1. hydroxylated monoclinic HfO2(-111), with 2.3 terminal OH, 2.3 bridging OH and 2.3 H2O per nm², O atom (bonded to Ru; accepting an H bond from O) of intact adsorbed RuO4, coverage 0.76 per nm²: HSE06 ΔSCF on r²SCAN+rVV10 geometries (remark: its lab check passed, but had no case like this; a bond of the surface opens; less sure, as electrons probably drifted into a level that the hole pulls down) core-level O 1s binding energy (from the vacuum level of the adsorbate-free surface, calibrated to one measured line) 535.64 eV, core-level O 1s binding-energy shift (relative to the substrate's own line) 0.92 eV
2. hydroxylated wurtzite ZnO(0001) with a bridging OH density of 5.6 × 10¹⁴ cm⁻², surface O atom (bonded to H and 2 Zn; accepting an H bond from O; 0.1 Å above the adsorbate-free surface's top heavy atom) beside intact adsorbed SiH2I2, at a coverage of 0.92/nm²: r²SCAN ΔSCF on r²SCAN+rVV10 geometries (remark: its lab check passed, but had no case like this; the slab has an unscreened polarization field; the slab's own field lowers the top's lines by roughly 0.2 eV against the substrate's; at best metastable, as a reacted form is lower; a bond of the surface opens) core-level O 1s binding energy (from the vacuum level of the adsorbate-free surface, calibrated to one measured line) 534.75 eV, core-level O 1s binding-energy shift (relative to the substrate's own line) 1.47 eV, initial-state part of the O 1s shift (relative to the substrate's own line) 0.42 eV